Computed values

## ε-Fe₅Al₈, (110)-oriented surface
r2SCAN results
surface energy: 1.5 J m-2

## GeSiON₂ (Cm)
r2SCAN results
total magnetic moment per atom: 0.0 μ_B/atom